r2SCAN+rVV10 run on a free-standing (110) film of 3 cation layers cut from polar orthorhombic (Pmn21) HfO2, indexed on a 3.4 × 5.1 × 3.8 Å cell, bare (remark: not checked against measurements) finished: surface stress along the 7.23 Å cell edge (tensile positive) = 5.03 N/m, transverse surface stress (90° to the 7.23 Å cell axis, tensile > 0) = 4.32 N/m, magnitude of the surface shear stress along the 7.23 Å cell edge = 0.68 N/m